DFT results

| Compound | Case | Functional | Remark | Result |
|---|---|---|---|---|
| gas-phase silylation Pt(MeCp)(CH3)3 + SiHCl3 → Pt(SiCl3)(MeCp)(CH3)2 + CH4 | - | ωB97M-V//ωB97X-D3(BJ) | not checked against measurements | molar reaction enthalpy ΔrH at T = 298 K -157.0 kJ mol⁻¹; ΔG_rxn (100 °C, 1 bar) -143.5 kJ mol⁻¹; ΔG_rxn (200 °C, 1 bar) -139.3 kJ mol⁻¹; ΔG_rxn (300 °C, 1 bar) -135.0 kJ mol⁻¹; ΔG_rxn (400 °C, 1 bar) -130.6 kJ mol⁻¹ |
| monoclinic zirconia | Al dopant on a Zr site neighboring a Ta dopant on a Zr site, charge -1, spin 1/2, about C1 symmetry, nucleus: Al with 6 O at 1.86 to 2.12 Å, part of the defect, 3.77 Å from the atom with the most spin | PBEsol on HSE06 geometries | the isotropic part lacks core polarization | isotropic ²⁷Al HFCC 2.10 MHz; axial part b of the aluminum-27 hyperfine interaction (A∥ = A_iso + 2b) 0.35 MHz |